Ti2InN (R-3m) | HSE03 | D(E) averaged from about 0.2 eV below to about 0.2 eV above EF 0.446 states/eV per atom | average Fermi velocity 3.080 10⁵ m/s
Ba2GaAl (R3m) | rVV10 | D(E) averaged from about 0.2 eV below to about 0.2 eV above EF 0.721 states/eV per atom
manganese carbodiimide (MnCN2) (P-6m2), in the unit cell of FeCN2 | HSE06 | magnetic moment 0.0 μ_B/atom
NaAlS2 (R-3m) | PBEsol (remark: doubtful) | hole effective mass (harmonic mean over directions) 0.741 m₀